{"compound": "TlBiSeTe", "space_group": "#160", "method": "PET-MAD-S 1.6 (machine-learned potential)", "B0 [GPa]": 30}
{"compound": "Bi3SbSeS2Te3", "space_group": "Cm", "method": "PET-MAD-S 1.6+D3(BJ) (machine-learned potential)", "B0 [GPa]": 30}
{"compound": "cubic perovskite CsCdBr₃", "space_group": "#221", "method": "DFT-r2SCAN", "B0 [GPa]": 30}
{"compound": "Li2Ga2TeSe3", "space_group": "Fmm2", "method": "PET-OMat-S (machine-learned potential)", "B0 [GPa]": 35}